DFT results

1. alpha-beryllium monoxide, complex of a F-for-O substitution and the H interstitial (F_O–H_i), charge -2, Cs symmetry, local vibrational mode: the 2nd highest of 3: r²SCAN deuterium isotopic shift Δν in the harmonic approximation (D substituted for the defect H) -538.7 cm-1, H/D wavenumber ratio in the harmonic approximation on deuteration of the defect 1.382
2. H_i near the a-HfO2/1L-WSe2 interface, 5.6 Å into the amorphous HfO2 from interface 2, bonded to 1 O at charge +1, bonded to 3 Hf at charge -1, Fermi level at the VBM of monolayer WSe2, against H2 molecules: HSE06+D3(BJ) (remark: one site in one model; not checked against measurements) ΔHf (q = +1) -0.99 eV, ΔHf (q = 0) 2.50 eV, ΔHf (q = -1) 2.25 eV
3. m-ZrO2 (001) slab in vacuum (P21/c, 6 cation layers), 2×1 in-plane supercell, bare slab, 2 In replacing Zr plus 1 O vacancy in a 54 Å² cell, dopants in the topmost cation layer: PBEsol on r2SCAN+rVV10 geometries (remark: not checked against measurements) solution energy per In from bixbyite-type (C-type) In2O3, precipitating monoclinic ZrO2 0.142 eV per In, ΔE_vac(doped) − ΔE_vac(undoped) with ΔE_vac taken as dopant-side face minus far face -0.48 eV
4. amorphous In-Ga oxide (In:Ga = 3:1), In atom (bonded to 6 O; 2.61 Å from the defect) at interstitial H (charge -1; as a hydroxyl; nearest metals In at 2.6 Å, In at 2.6 Å, In at 2.7 Å, In at 2.7 Å and In at 3.1 Å): r²SCAN (remark: not checked against measurements; a learned potential made the glass; metals trap two of the electrons, and in HSE06 such forms are almost never as stable as charge +1; includes a lasting rearrangement of the glass; without the cell's charged background, about 0.2 eV higher per unit of positive charge; with the core hole its sign may differ) In 1s binding energy shift without final-state effects, relative to the In average in the defect-free film 0.05 eV, initial-state ΔBE(In 1s) vs. the same atom without the defect 0.20 eV